A complex of a Hf substitutional on Al and a C substitutional on N (Hf_Al–C_N) in 2H-AlN (charge +1, spin 1/2, about C3v symmetry, nucleus: Al with 4 N at 1.89 Å, 4.26 Å from the atom with the most spin, mean of 6 alike) was studied in DD-PBE0 on HSE06 geometries, where its ²⁷Al nuclear quadrupole coupling constant (NQCC) equals 1.11 MHz and its Voronoi atomic spin population ρ equals 0.002 electrons. Within r²SCAN ΔSCF on r²SCAN+rVV10 geometries, a Zr atom (bonded to 3 N and 5 C, and to N of the surface) of intact adsorbed ZrCp(NMe2)3 on adsorbate-free cubic-phase TaN(100) with structural distortion (coverage 0.65 per nm²) (remark: not checked against measurements; the thin slab distorts; the surface is metastable, as it has a lower form; the slab is probably too thin, so it may be 0.4 eV off; less sure for a transition metal in a compound) is found to have a core-level Zr 3d5/2 binding-energy shift (relative to Zr bonded to 3 N and 5 C in gaseous ZrCp(NMe2)3, after adding the adsorbate-free surface's work function) of -1.64 eV, an initial-state part of the Zr 3d5/2 shift (relative to Zr bonded to 3 N and 5 C in gaseous ZrCp(NMe2)3, after adding the adsorbate-free surface's work function) of 1.63 eV and a final-state (screening) part of the Zr 3d5/2 shift (relative to Zr bonded to 3 N and 5 C in gaseous ZrCp(NMe2)3, after adding the adsorbate-free surface's work function) of -3.27 eV. a Si dangling bond (backed by one Ge, one O and one Si) near the interface of HfO2/SiO2 on Si0.5Ge0.5(001) strained to Si (0.7 Å into the Si0.5Ge0.5 from interface 1, the upper (001) face of Si0.5Ge0.5 against SiO2, total charge +1, reaction: Si-H + H on an anion → bare Si + H2) was studied in r²SCAN + harmonic transition-state theory (remark: one path at one site in one model; only H's modes are counted, with one too many at the saddle; no tunnelling; the same calculation in HSE06 missed its lab check), where its ratio of forward rate constants for H and D, kf(H)/kf(D), at 125 °C equals 1.8, its ratio of forward rate constants for H and D, kf(H)/kf(D), at 400 °C equals 1.3, its KIE (kH/kD) of the reverse reaction at 125 °C equals 1.1 and its KIE (kH/kD) of the reverse reaction at 400 °C equals 1.2. a lone C ad-atom on W(211) was studied in transition-state theory on r²SCAN+rVV10 with PBEsol's prefactor (remark: this method missed its lab check on barriers; the program warned about an electronic state; the slab's magnetism may be an artefact), where its site-to-site jump frequency per path along the second-easiest direction at 25 °C equals 2.7e-05 s⁻¹, its site-to-site jump frequency per path along the second-easiest direction at 100 °C equals 0.089 s⁻¹, its site-to-site jump frequency per path along the second-easiest direction at 250 °C equals 890 s⁻¹ and its site-to-site jump frequency per path along the second-easiest direction at 400 °C equals 150000 s⁻¹. Mg on Si's site next to interstitial Li in alpha-quartz SiO2 (P3221) (charge -1) was studied in r2SCAN (remark: such values missed their lab check), where its O 1s core-electron binding energy shift ΔCEBE referenced to defect-free bulk (initial-state model, mean of 2 atoms at a distance of 1.4 Å from the defect centre) equals -2.50 eV, its Si 2p core-electron binding energy shift ΔCEBE referenced to defect-free bulk (initial-state model, mean of 2 atoms at a distance of 2.8 Å from the defect centre) equals -1.50 eV, its O 1s core-electron binding energy shift ΔCEBE referenced to defect-free bulk (initial-state model, mean of 2 atoms at a distance of 2.8 Å from the defect centre) equals -3.16 eV, its O 1s core-electron binding energy shift ΔCEBE referenced to defect-free bulk (initial-state model, mean of 2 atoms at a distance of 3.2 Å from the defect centre) equals 0.06 eV, its O 1s core-electron binding energy shift ΔCEBE referenced to defect-free bulk (initial-state model, mean of 2 atoms at a distance of 3.7 Å from the defect centre) equals -0.89 eV and its Si 2p core-electron binding energy shift ΔCEBE referenced to defect-free bulk (initial-state model, mean of 2 atoms at a distance of 3.7 Å from the defect centre) equals -1.85 eV. Within r²SCAN on r²SCAN+rVV10 geometries, one N2 molecule in amorphous WO3 (at one cell's bottleneck, centred 3.34 Å from the nearest atom of the undisturbed glass, closest contact N to O 3.12 Å) (remark: not checked against measurements; a learned potential made the glass; its cells are open ones, with large voids; the gas only turns or shifts at the saddle; the barrier is only a lower bound for its path; a lower path may be missing) is found to have a permeation barrier (highest point on the lowest-barrier path through the glass, relative to the free gas) of -0.03 eV and an energy barrier for diffusion along the easiest path through the glass (highest point minus lowest-energy site) of 0.15 eV. Within RPBE, manganese cluster (n = 6) on a bare RuO2(110) substrate (unreacted with the surface) (remark: the same calculation in r2SCAN+rVV10 missed its lab check; a larger cell may hold a lower, longer shape; rests on an intact structure that is metastable against reacting with the surface; the slab's magnetism may be an artefact) is found to have a flat-lying to heaped or upright conversion energy of 1.06 eV. Within LAK on r²SCAN geometries, an In atom (neighbours O at 2.06, 2.07, 2.29 and 2.39 Å; H at 1.72 Å; nearest metal In at 3.17 Å; 1.72 Å from the defect) at an O vacancy holding two H (charge 0; as two H on metals; the missing O was bonded to 2 In and 1 Ga; nearest metals Ga at 1.9 Å, In at 2.0 Å, In at 2.1 Å, In at 3.4 Å and In at 3.8 Å) in amorphous In-Ga-O with In:Ga = 2:1 (remark: such values missed their lab check, which had only other elements; a learned potential made the glass; the structure isn't a minimum in HSE06; includes a lasting rearrangement of the glass) is found to have a ¹¹⁵In C_Q of -416 MHz and an asymmetry parameter of the nuclear quadrupole interaction of 0.70. Vacancy-mediated migration of Be in IrSi (Pnma, No. 62) (on Si's site, paired with a vacancy of Si, axes b < a < c) was studied in r2SCAN (remark: not checked against measurements), where its solute–vacancy binding energy (positive = attractive) equals 0.08 eV. F grain boundary diffusion along the Σ9 (114)[1-10] symmetric tilt boundary in fcc Ir was studied in r2SCAN (remark: this method missed its lab check), where its energy of F in the substitutional position above its ground-state configuration there equals 0.00 eV, its ΔE(F_Ir–V_Ir) vs. the lowest-energy F configuration there equals 0.52 eV and its energy of the F interstitial relative to the lowest-energy F configuration there equals 0.69 eV. Within PW6B95-D3(BJ)//ωB97X-D3(BJ), the ligand redistribution Ti(CH3)Cl3(g) + Al(C2H5)3(g) → Ti(C2H5)Cl3(g) + Al(C2H5)2(CH3)(g) (remark: not checked against measurements) is found to have an enthalpy of reaction at 298 K of -15.2 kJ/mol. Within HSE06 on r²SCAN geometries, an In atom (bonded to 6 O; 2.92 Å from the defect) at interstitial H (charge +1; as a hydroxyl; nearest metals In at 2.5 Å, In at 2.6 Å, In at 2.8 Å, In at 2.9 Å and Ga at 3.1 Å) in amorphous In-Ga-Zn oxide (In:Ga:Zn = 2:3:1) (remark: such values missed their lab check, which had only other elements; a learned potential made the glass) is found to have a ¹¹⁵In C_Q of 146 MHz. An O atom (bonded to 2 In, 1 Ga and 1 Zn at 1.90 to 2.21 Å) in a-InGaZnO (In:Ga:Zn = 3:2:1) (defect-free, quenched sample 3) was studied in r²SCAN with semicore states (remark: such values missed their lab check; a learned potential made the glass), where its electric quadrupole coupling constant C_Q of the O-17 nucleus equals 2.67 MHz. Within r²SCAN ΔSCF, a complex of an Y substitutional on Hf and a F substitutional on O (Y_Hf–F_O) in ordered Hf0.5Zr0.5O2 (Pc, No. 7) (polar orthorhombic phase, Hf and Zr in alternate (001) planes, charge -2, on the O site with 2 Zr at 2.04 to 2.16 Å and 1 Hf at 2.13 Å, atom: Zr with 6 O at 2.09 to 2.53 Å and 1 F at 2.18 Å, 2.2 Å from the defect) (remark: such values missed their lab check, which had only other elements) is found to have a Zr 3d core-level binding energy shift from the defect-free crystal of -1.94 eV, a Zr 3d BE shift due to initial-state effects, relative to the perfect lattice of -1.00 eV and a final-state relaxation contribution to the Zr 3d BE shift from the perfect-lattice value of -0.94 eV. gaseous SiH2I2 (name: diiodosilane) was studied in binary-encounter-Bethe (BEB) theory on G0W0 levels//ωB97X-D3(BJ) (remark: not checked against measurements), where its Maxwellian EII rate coefficient at kT_e = 2 eV equals 7e-16 m³/s, its Maxwellian EII rate coefficient at kT_e = 3 eV equals 5.2e-15 m³/s, its Maxwellian EII rate coefficient at kT_e = 5 eV equals 3e-14 m³/s and its Maxwellian EII rate coefficient at kT_e = 10 eV equals 1.3e-13 m³/s. substitutional S at the Si site 2.6 Å below the Si/Ti-terminated Ti5Si3(0001) surface was studied in BEEF-vdW on rescaled rev-vdW-DF2 geometries (remark: the same calculation in rev-vdW-DF2 missed its lab check on pure metals; reference state: not fully relaxed), where its segregation energy ΔE_seg referenced to a like site 5.1 Å beneath the surface (negative values favour this site) equals -0.02 eV. Within LAK on r²SCAN geometries, crystalline Si3Ge (P-4m2) with 3.8×10²⁰ cm⁻³ of Bi impurities at 1.04% Si-site occupancy (ordered alloy, periodic array of neutral dopants, site beside 2 Si and 2 Ge, at the undoped r2SCAN lattice, site symmetry mm2, no spin-orbit coupling) (remark: the same calculation in HSE06 missed its lab check; another form is close in energy, and other methods may prefer it) is found to have a calculated doped-minus-undoped band gap difference using the host-like band edges of -0.015 eV. A Mn substitutional on In (Mn_In) in bixbyite In2O3 (on the In site with 6 O neighbours at a mean 2.19 Å, net spin 3 μB at charge +1 and 4 μB at charge 0, in a metastable form at charge +1) was studied in HSE06 (remark: such barriers missed their lab check, and real ones can be far lower), where its classical electron trapping barrier from configuration-coordinate potential energy curves, defect charge +1 before capture equals 0.02 eV and its activation barrier for capture of an electron at charge +1, Marcus model equals 0.01 eV. Be migration by the vacancy mechanism in ZrN (Fm-3m) (on Zr's site, paired with a vacancy of Zr) was studied in r2SCAN, where its QTAIM (Bader) net atomic charge of Be at the saddle point equals 1.69 e, its magnetic moment of Be at the transition state equals 0 μB, its saddle-point relaxation volume equals 0.5 Å3 and its closest Be-N contact in the saddle-point configuration equals 1.65 Å. an MFM capacitor at V = 0 (film: Pca21 HfO2 (001), both electrodes: W (110)) (8 cation planes thick, bcc W strained to fit the film, abrupt single-domain model, polarization counted from cubic fluorite, polarized from bottom to top, with one O moved from the film's outermost layer into the electrode at the top interface, one per 79 Å², neutral cell, planes counted from the interface that the polarization points away from) was studied in r²SCAN+rVV10 (remark: not checked against measurements), where its average atoms-in-molecules (AIM) charge per cation in cation layer 7 equals 2.65 e and its average atoms-in-molecules (AIM) charge per cation in cation layer 8 equals 2.20 e. Within HSE06 on r²SCAN+rVV10 geometries, polar orthorhombic (Pca21) ZrO2 with Se on 1.56% of the anion sites (stress-free, Zr32O63Se cell, lowest unconstrained path found for polarization reversal in 32 formula units) (remark: not checked against measurements) is found to have a polarisation switching barrier of 42.2 meV per formula unit. Within r2SCAN, a Ga atom (bonded to 5 O; to 4 O without the defect; 3.38 Å from the defect) at an O vacancy with one H 2.2 Å away (charge -1; as H on metal; the missing O was bonded to 1 Ga and 3 Zn; the metals nearest to the vacant site are Zn at 1.5 Å, Zn at 1.9 Å, Zn at 2.1 Å, Ga at 2.3 Å and Ga at 3.4 Å) in amorphous Ga-Zn oxide (Ga:Zn = 1:1) (remark: not checked against measurements; a learned potential made the glass; the structure isn't a minimum in HSE06; metals trap two of the electrons; without the cell's charged background, about 0.2 eV higher per unit of positive charge; with the core hole its sign may differ) is found to have a Ga 1s XPS binding energy shift (initial-state approximation) referenced to the mean of all Ga sites in the defect-free film of -0.14 eV and an initial-state Ga 1s core-level binding energy shift relative to the same atom in the defect-free structure of -0.28 eV. Within r²SCAN with semicore states, a Zn atom (bonded to 4 O at 1.93 to 2.01 Å) in amorphous Ga-Zn-O with Ga:Zn = 1:5 (defect-free, quenched sample 3) (remark: such values missed their lab check; a learned potential made the glass) is found to have a ⁶⁷Zn quadrupolar coupling constant C_Q of 15.9 MHz. Within r2SCAN, wz-AlN:Mg,Si with 8.33% Mg and 8.33% Si as percentages of all cation sites ((0001) film at 0% biaxial strain, one quasi-random Al40Mg4Si4N48 cell, lowest unconstrained path found for polarization reversal in 48 formula units) (remark: not checked against measurements) is found to have a polarisation switching barrier of 79.6 meV per formula unit. Hf(HI)NI* dissociation into HfNI* and HI* on the Hf/N-terminated HfN(100) surface was studied in harmonic transition-state theory on RPBE//rev-vdW-DF2 (remark: a lower path, on which other bonds change too, may exist; freeing the products takes more than this barrier; the saddle is mainly another motion than the bond's breaking; a reactant or product has no intact minimum), where its log10 of the forward rate coefficient in s⁻¹ at 200 °C equals 9.0, its log10 of the forward rate coefficient in s⁻¹ at 300 °C equals 9.7 and its log10 of the forward rate coefficient in s⁻¹ at 400 °C equals 10.1. A recoiling Ga atom in InGaAs2 (CuAu-ordered zinc blende structure, bonded to 4 As, 144-atom cell at 0 K, kicked along [0.33 -1 -0.5], 25° from pointing at a bonded neighbour, on a line that passes 1.0 Å from the As atom 2.3 Å ahead) was studied in r²SCAN molecular dynamics, where its maximum excursion d_max of the primary knock-on atom (PKA) following a recoil of 6.91 eV equals 1.54 Å, its maximum excursion d_max of the primary knock-on atom (PKA) following a recoil of 8.29 eV equals 2.00 Å, its maximum excursion d_max of the primary knock-on atom (PKA) following a recoil of 9.95 eV equals 2.46 Å, its maximum excursion d_max of the primary knock-on atom (PKA) following a recoil of 10.9 eV equals 2.65 Å, its maximum excursion d_max of the primary knock-on atom (PKA) following a recoil of 11.9 eV equals 2.80 Å and its maximum excursion d_max of the primary knock-on atom (PKA) following a recoil of 14.3 eV equals 3.04 Å. Within ωB97X-D3(BJ), the reactant complex of the gas-phase protolysis Cu(dmap)2 + CH3OH → Cu(CH3O)(dmap) + Hdmap (doublet; Hdmap: 1-dimethylamino-2-propanol, dmap: 1-dimethylamino-2-propoxide) is found to have a r(Cu–O) of the scissile bond of 1.91 Å, a Mayer bond order of the Cu–O bond broken in the reaction of 1.08, a r(H–O) of the scissile bond of 0.99 Å, a Mayer bond order of the H–O bond broken in the reaction of 0.88, a r_Cu–O (bond formed during the reaction) of 3.14 Å and a Cu-O Mayer bond order (bond formed by the reaction) of 0.04. An O atom (bonded to 4 In and 1 Zn; to 3 In and 1 Zn without the defect; 3.46 Å from the defect) at an O vacancy holding one H (charge -1; as H on metal; the missing O was bonded to 2 In and 2 Zn; nearest metals In at 1.4 Å, In at 2.3 Å, Zn at 2.4 Å, Zn at 3.1 Å and Zn at 3.1 Å) in a-InGaZnO (In:Ga:Zn = 2:1:3) was studied in r2SCAN (remark: not checked against measurements; a learned potential made the glass; it may ionize in a larger cell; metals trap two of the electrons, and in HSE06 such forms are almost never as stable as charge +1; without the cell's charged background, about 0.2 eV higher per unit of positive charge; with the core hole its sign may differ), where its O 1s XPS binding energy shift (initial-state approximation) referenced to the mean of all O sites in the defect-free film equals -0.25 eV and its initial-state O 1s core-level binding energy shift relative to the same atom in the defect-free structure equals -0.19 eV. C on Si's site next to Ti on Si's site in β-Si3N4 (P63/m) (charge -3, spin 1/2, about C1 symmetry, nucleus: Si with 4 N at 1.67 to 1.76 Å, 3.03 Å from the atom with the most spin) was studied in DD-PBE0 on HSE06 geometries (remark: the isotropic part lacks core polarization), where its ²⁹Si a_iso equals -24.9 MHz and its b(²⁹Si) (A∥ = a + 2b) equals -0.80 MHz. NaCl (Fm-3m, No. 225) (in tension along [100], other stresses relaxed) was studied in r2SCAN, where its strain energy at 1% tensile strain equals 0.4 meV per atom, its strain energy at 2.5% tensile strain equals 2.3 meV per atom, its strain energy at 5% tensile strain equals 8.1 meV per atom, its strain energy at 7.5% tensile strain equals 16.1 meV per atom, its strain energy at 8.1% tensile strain equals 18.3 meV per atom and its strain energy at 8.8% tensile strain equals 20.7 meV per atom. the aqueous cleavage of the Ga-O bond of Ga(OH)2(H2O)-OZn(OH)(H2O)2 (a cluster model of an oxide of In, Ga, Zn or Sn, such as IGZO or ITO) by water (3 further explicit waters, in pure water, hydrolysis) was studied in ωB97M-V/SMD//B3LYP-D4 (remark: this method missed its lab check; includes the metal's uptake of water; the metal may hold too few waters; forms with a further bridge, which can be much lower, were left out), where its activation free energy ΔG‡ for breaking the Ga-O bond at 25 °C (referenced to infinitely separated reactants) equals 25.8 kJ/mol. Within HSE06, Bi on Si's site next to S on Si's site in diamond cubic Si (Fd-3m) (net spin 0 μB at charge +1 and 1 μB at charge 0) (remark: it has rearranged away from the named sites) is found to have a charge-state transition level (+1/0) referenced to the VBM of 1.04 eV and a charge-state transition level (+1/0) under the CBM of 0.10 eV.